Compound & Functional & Remark & Activation barrier from the separately adsorbed reactants [eV] \\
\hline
surface reaction CCH$_2$CH$_2$C* + O* ⟶ CCH$_2$CHC* + OH* on the Ir(211) slab & optB88-vdW//rev-vdW-DF2 & the same calculation in rev-vdW-DF2 missed its lab check & 1.37 \\
surface reaction CH$_3$C(O)CHC(CH$_2$)O* + O* ⟶ CH$_2$C(O)CHC(CH$_2$)O* + OH* on the Mo(321) slab & RPBE//rev-vdW-DF2 & - & 1.49 \\
the reaction Rh(CH2CHCHCH2)(Cp)* + O* → Rh(CH2CHCCH2)(Cp)* + OH* on Rh(111) & rev-vdW-DF2 & this method missed its lab check & 1.57 \\
TaBr$_5$* + AlI$_3$* -> AlBrI$_3$* + TaBr$_4$* on Al-terminated Al$_3$Ta (110) & rev-vdW-DF2 & this method missed its lab check; further bonds break past the saddle & 0.67 \\